DFT results

Formula  Space group  System  Method  Remark  Result
Fe9PtNi2  P4/mmm, no. 123  neutral Fe vacancy (VFe) (next to 9 Fe, 2 Ni and 2 Pt), supercell size: 24 atoms  PBEsol  doubtful: the result may have an error that comes from the set-up or the analysis  average outward relaxation of the first-neighbor shell around the defect -0.048 Å
K2Li3Br5  C2/m  (010) surface, 8.4 Å film  PBEsol  -  VBM depth below vacuum 6.25 eV
Nb2W2S5Te3  P3m1, no. 156  Ta substituting for Nb (TaNb) (site 2 of 2), on 1 of 6 sublattice sites  r2SCAN+D3(BJ)  -  lattice parameter along the a axis 3.370 Å; lattice parameter c 26.02 Å; average distance from the impurity site to the 3 nearest atoms 2.409 Å; change in cell volume per atom 0.022 %
SrAgVTe3  P2_1/m, no. 11  -  PBEsol+DMFT  -  largest local d moment surviving at long times in the paramagnet 2.532 μ_B; largest instantaneous d-shell magnetic moment 2.835 μ_B
Fe2Pt5Ni5  C2/m  neutral Pt vacancy (next to 2 Fe, 7 Ni and 3 Pt), 36-atom cell, from the pure elements  PBEsol  -  defect formation energy 1.98 eV
Nb2V2C3  C2/m, no. 12  (0 0 1) surface plane, 14.9-Å-thick slab  r2SCAN+SOC  -  work function 3.77 eV
Cs2PtF6  P-3m1, no. 164  (11-20) surface plane, 6.2-Å-thick slab  LDA  -  electron affinity (EA) 3.52 eV
NbS2  P-6m2  sheet, 1 layer  rVV10  -  work function 6.20 eV
Au7Cu2  P-62m, no. 189  (10-10) surface plane, 13.3-Å-thick slab  r2SCAN+D3(BJ)  -  theoretical band gap 0.00 eV
TaPd  P4/nmm, no. 129  As substituting for Ta (AsTa), on 1 of 16 sublattice sites  optB86b-vdW  doubtful: it includes the strain energy of another functional's geometry  substitution energy E_sub 0.44 eV
ZrSnS2Se2  Pmn2_1, no. 31  freestanding sheet, 2-layer  rVV10  -  electron affinity (EA) 6.21 eV
RbCrCl3  C2/c, no. 15  Sb substituting for Cr (SbCr) (site 2 of 2), on 1 of 8 sublattice sites  HSE06  not the ground state  lattice parameter along the a axis 12.47 Å; unit-cell edge length b 7.155 Å; lattice parameter c 13.45 Å; average distance from the impurity site to the 4 nearest atoms 2.675 Å; change in cell volume per atom 3.890 %
InGa5P6  Pmm2, no. 25  Si substituting for Ga (SiGa) (site 3 of 3), on 1 of 10 sublattice sites  LDA  doubtful: it includes the strain energy of another functional's geometry  substitution energy E_sub 1.21 eV
TaS2  R-3m  W substituting for Ta, 1 in 8  r2SCAN+D3(BJ)  -  substitution energy E_sub 1.86 eV
CsGeTaS5  P-1  (010) surface, 13.2 Å film  HSE12  doubtful: it includes the strain energy of another functional's geometry  surface formation energy 0.19 J m⁻²
Ga3PAs2  Pm, no. 6  -  HSE06  -  theoretical band gap 1.83 eV